First-principles data

Task: estimate the PET-MAD-S 1.6 (machine-learned potential) result for a Ti substitutional on Zr (TiZr) in Ta3ZrC4 (Pmmm) (1 in 4).
Answer: substitution energy E_sub -0.21 eV

Q: What does PET-OMAD-S (machine-learned potential) give for a Cd substitutional on In (CdIn) in InNi4Zr (F-43m) (1 in 4)?
A: The substitution energy E_sub is 0.15 eV.

Q: What does rev-vdW-DF2 give for a Ga substitutional on Cd (GaCd) (site 2 of 5) in ZnCd5S3Te3 (Cm) (1 in 15) (remark: doubtful: it includes the strain energy of another functional's geometry)?
A: The substitution energy E_sub is 0.76 eV.

Task: estimate the DFT-PBEsol result for a La substitutional on Ba (LaBa) (14-fold site) in Al3Ga2Ba3 (P63/mmc) (1 in 12).
Answer: substitution energy E_sub -0.48 eV

Task: estimate the DFT-r2SCAN result for Ba substituting for Ca in CaLaPd5P2 (P4/mmm) (1 in 4).
Answer: substitution energy E_sub 1.35 eV

Q: What does DFT-r2SCAN give for In substituting for Hg in Ag2HgSnS2Te2 (C2) (1 in 4)?
A: The substitution energy E_sub is -0.42 eV.

Task: estimate the DFT-PBEsol result for Li substituting for Pd in Y2RhPd (P4/mmm) (1 in 8).
Answer: substitution energy E_sub 1.68 eV

Task: estimate the DFT-PBEsol result for a Mo substitutional on Cr (MoCr) in Ni7Cr (P4/mmm) (1 in 4) (remark: doubtful).
Answer: substitution energy E_sub -0.32 eV

Q: What does DFT-PBEsol give for a Be substitutional on In (BeIn) in rock-salt indium(II) telluride (1 in 16)?
A: The substitution energy E_sub is 0.99 eV.

Task: estimate the N12 result for Se substituting for S in Co2AgS4 (I41/amd) (1 in 16) (remark: doubtful: it includes the strain energy of another functional's geometry).
Answer: substitution energy E_sub 0.10 eV

Q: What does DFT-PBEsol give for a Pt substitutional on Co (PtCo) in Sn3CoFe2 (Cmmm) (1 in 6)?
A: The substitution energy E_sub is -0.36 eV.

Task: estimate the DFT-r2SCAN result for As substituting for P in HfP2S6 (Fdd2) (1 in 8).
Answer: substitution energy E_sub 1.06 eV

Q: What does DFT-PBEsol give for Re substituting for Mg in MgAl2O4 (Cmcm) (1 in 6)?
A: The substitution energy E_sub is 9.14 eV.

Task: estimate the DFT-PBEsol result for a Ni substitutional on Ga (NiGa) in rock-salt gallium monotelluride (Fm-3m) (1 in 16).
Answer: substitution energy E_sub 0.28 eV

Q: What does r2SCAN+rVV10 give for a Cd substitutional on Al (CdAl) (6-fold site) in Al7Cu2Y2Ca (R-3m) (1 in 28)?
A: The substitution energy E_sub is 0.60 eV.

Q: What does r2SCAN+rVV10 give for a Te substitutional on Se (TeSe) (site 1 of 3) in Zn7S4Se3 (R3m) (1 in 9)?
A: The substitution energy E_sub is 0.94 eV.